First-principles data

Formula; Space group; System; expt.; Theory; Remark; Result
hexagonal close-packed iridium; -; ε_biax = +1.5% in the (11-20) plane; -; WC; -; density of states within about 0.2 eV of the Fermi level 1.245 states/eV per atom
MgHgS2; P-4m2; on the lattice of CdHgS2; -; DFT-LDA; -; calculated band gap 0.83 eV
Pt3Al7; Im-3m, No. 229; (110)-plane biaxial strain: -3%, cell clamped out of plane; -; DFT-LDA; -; "density of states within about 0.4 eV of the Fermi level 0.246 states/eV per atom; mean in-plane stress, positive in tension -11.08 GPa"
HfSiC2; P6_3mc, No. 186; -; -; PET-OMat-S (machine-learned potential); -; energy of formation -0.03 eV per atom
Mg2SnBr6; -; 2D sheet, in-plane εxx = εyy = +0.8%; -; GGA-PBEsol; -; "mean distance to the nearest neighbour 2.709 Å; height between the outermost atoms 3.239 Å; shortest distance from Sn to its first shell of neighbours 2.956 Å; longest distance from Sn to its first shell of neighbours 2.975 Å"
BeAg4O6; R-3m, No. 166; -; -; SevenNet-l3i5 (machine-learned potential); without LO-TO splitting; top optical phonon 544 cm⁻¹
SmO; Fm-3m, No. 225; -; -; GGA-PBEsol; -; "elastic constant C12 51.69 GPa; elastic constant C44 59.28 GPa; largest spin moment on one atom 5.479 μB"
wurtzite aluminium antimonide; -; ε_biax = -1% in the (11-20) plane; unstrained AlSb (F-43m): density = 4.18 g/cm³ (solid at its melting point); GGA-PBEsol; -; "lattice constant a 4.324 Å; lattice constant c 7.089 Å; density 4.267 g/cm³; mean distance to the nearest neighbour 2.653 Å; shortest distance from Sb to its first shell of neighbours 2.653 Å; longest distance from Sb to its first shell of neighbours 2.661 Å"
GeSnO4; P-4m2, No. 115; -; -; HSE06@PBE; -; calculated smallest direct gap 2.164 eV
zinc gallium sulfide; Fd-3m, No. 227; -; -; PBE+D3(BJ); -; volume 18.5 Å³ per atom
Cd6S3Se2Te; P31m; -; -; PBE+D3(BJ); -; calculated band gap 0.50 eV
YCu4Al8; I4/mmm, No. 139; ε_biax = +1% in the (100) plane; -; GGA-PBE; doubtful; strain normal to the (100) plane -0.696 %